Calculated properties

compound  space group  case  functional  remark  K0 [GPa]
Zr2TiMo9  Immm, no. 71  -  SevenNet-l3i5 (machine-learned potential)  -  203
Ba4Ga3Pb  Pmm2, no. 25  -  MACE-MPA-0 (machine-learned potential)  -  22
Sr2CdF6  Cmce  -  SevenNet-0 (machine-learned potential)  -  56
CaMnF6  P312, no. 149  -  PBEsol  -  43
Co7Ag  Fm-3m, no. 225  -  MACE-MPA-0 (machine-learned potential)  -  181
Li2ReBr6  P-31m, no. 162  -  rVV10  not the ground state  18
Cu3Co2PtNi2  Fmmm  -  r2SCAN  -  193
KLaSSe  R3m, no. 160  -  r2SCAN  -  38
TiRuCoAl  Pmmm  -  LDA  -  229
HfTiCoIn  P4mm  -  PET-OMat-S (machine-learned potential)  -  114
SrMn2F6  P-31m  -  PET-OMat-S (machine-learned potential)  -  60
ZrCdMg2  P4/mmm, no. 123  -  BEEF-vdW  doubtful: differences from other cells or methods may come from unequal k-meshes, smearings or other settings  62
PdS  P63/mmc  -  LDA  -  162
Au5NiAs  P4/mmm, no. 123  -  LDA  -  143
GeSn6C  Amm2, no. 38  -  PET-MAD-S 1.6 (machine-learned potential)  -  50
Hf3Zr3GeSi2  P-62m  on the lattice of Hf3Ti3GeSi2  r2SCAN  -  211